Crystal; Space group; Theory; Result
monoclinic La6BiAs2Te3; #12; r2SCAN+rVV10; "La 5d projected DOS at the Fermi level (states/eV per La atom) 0.63; La 4f projected DOS at the Fermi level (states/eV per La atom) 0.097; Bi 6s projected DOS at the Fermi level (states/eV per Bi atom) 0.003; Bi 6p projected DOS at the Fermi level (states/eV per Bi atom) 0.099; As 4s projected DOS at the Fermi level (states/eV per As atom) 0.002; As 4p projected DOS at the Fermi level (states/eV per As atom) 0.047"
rhombohedral Sc3Ni8Zn; #160; r2SCAN meta-GGA; "minimum Ni–Ni interatomic distance 2.37 Å; nearest-neighbour Sc–Ni distance 2.71 Å; nearest-neighbour Ni–Zn distance 2.74 Å"
monoclinic CuTe2Cl; #14; r2SCAN+rVV10; "hole DOS effective mass 4.2 m_0; effective density of states at the valence band edge at 300 K 2.2e+20 per cm³; E(VB) − E(VB−1) 0.00 eV"
monoclinic Ta2RhSi2; #12; r2SCAN meta-GGA; "CIELAB lightness L* 77; CIELAB red-green coordinate a* -1; b* 3; C*ab 4"
cubic TeSe; #225; r2SCAN+rVV10; D(EF) with spin-orbit interaction 0.52 per eV per atom
orthorhombic Cs2MnGaS4; #70; r2SCAN+rVV10; enthalpy of formation -1.2 eV per atom
Sr2Mg16Ag; R3m; r2SCAN meta-GGA; "nearest-neighbour Mg–Ag distance 2.89 Å; minimum Mg–Mg interatomic distance 2.97 Å; nearest-neighbour Sr–Ag distance 3.55 Å; nearest-neighbour Sr–Mg distance 3.69 Å"
triclinic SrCuF6; #2; r2SCAN shifted to the HSE06 gap; "n∞ 2.01; electronic dielectric constant 4.03; real refractive index (589 nm) 2.00; birefringence in the long-wavelength limit 0.252; optical birefringence at 589 nm 0.160; threshold energy for direct absorption of 1 per micrometer 1.95 eV"